Computed values

At the r²SCAN level, cubic ZnMnCr4Se8 (zinc manganese chromium selenide) [F-43m] shows a mean Bader charge (Zn) of 0.84 e, a mean Bader charge (Mn) of 1.15 e, a mean Bader charge (Cr) of 1.28 e and a mean Bader charge (Se) of -0.89 e.

According to r²SCAN, Zr4AlSnC2 [P-6m2] has a mean Bader charge (Zr) of 1.59 e, a mean Bader charge (Al) of -0.97 e, a mean Bader charge (Sn) of -0.98 e and a mean Bader charge (C) of -2.20 e.

According to r²SCAN, hexagonal Ni3Al9Si (nickel aluminum silicide) [P63/mmc] has a mean Bader charge (Ni) of -2.56 e, a mean Bader charge (Al) of 0.94 e and a mean Bader charge (Si) of -0.81 e.

According to r²SCAN, tetragonal intermetallic SrIn6Sn2 [P4/mmm] has a mean Bader charge (Sr) of 1.39 e, a mean Bader charge (In) of 0.03 e and a mean Bader charge (Sn) of -0.78 e.

At the r²SCAN level, tetragonal intermetallic CaMg4In15 [P4/mmm] shows a mean Bader charge (Ca) of 1.31 e, a mean Bader charge (Mg) of 1.45 e and a mean Bader charge (In) of -0.47 e.

At the r²SCAN level, triclinic PdV2S4 (palladium vanadium sulfide) [P-1] shows a mean Bader charge (Pd) of 0.41 e, a mean Bader charge (V) of 1.52 e and a mean Bader charge (S) of -0.86 e.

At the r2SCAN+rVV10 level, monoclinic C10H14 [P21/c] shows a mean Bader charge (C) of -0.02 e and a mean Bader charge (H) of 0.02 e.

According to r2SCAN+rVV10, hexagonal Ca5Sb3Br [P63/mcm] has a mean Bader charge (Ca) of 1.40 e, a mean Bader charge (Sb) of -2.03 e and a mean Bader charge (Br) of -0.91 e.

At the r²SCAN level, orthorhombic intermetallic Y2Ag3Al5 [Ibam] shows a mean Bader charge (Y) of 1.67 e, a mean Bader charge (Ag) of -2.16 e and a mean Bader charge (Al) of 0.63 e.

At the r²SCAN level, triclinic RbHgPd2F8 (rubidium mercury palladium fluoride) [P-1] shows a mean Bader charge (Rb) of 0.93 e, a mean Bader charge (Hg) of 1.37 e, a mean Bader charge (Pd) of 1.38 e and a mean Bader charge (F) of -0.63 e.

At the r²SCAN level, rhombohedral Au4GeP10 [R3m] shows a mean Bader charge (Au) of -0.17 e, a mean Bader charge (Ge) of 0.64 e and a mean Bader charge (P) of 0.00 e.

According to r²SCAN, monoclinic intermetallic TiV6Fe2 [C2/m] has a mean Bader charge (Ti) of 1.08 e, a mean Bader charge (V) of 0.23 e and a mean Bader charge (Fe) of -1.24 e.

According to r2SCAN+rVV10, monoclinic K2CaCeSe4 (potassium calcium cerium selenide) [P2/m] has a mean Bader charge (K) of 0.80 e, a mean Bader charge (Ca) of 1.50 e, a mean Bader charge (Ce) of 1.87 e and a mean Bader charge (Se) of -1.24 e.

According to r²SCAN, trigonal intermetallic Zr3Mn8Al [P3m1] has a mean Bader charge (Zr) of 1.19 e, a mean Bader charge (Mn) of -0.47 e and a mean Bader charge (Al) of 0.20 e.

At the r²SCAN level, TaPt5 [Cmmm] shows a mean Bader charge (Ta) of 1.90 e and a mean Bader charge (Pt) of -0.38 e.

According to r²SCAN, CaNiCuP2 [I-4m2] has a mean Bader charge (Ca) of 1.38 e, a mean Bader charge (Ni) of 0.00 e, a mean Bader charge (Cu) of 0.18 e and a mean Bader charge (P) of -0.79 e.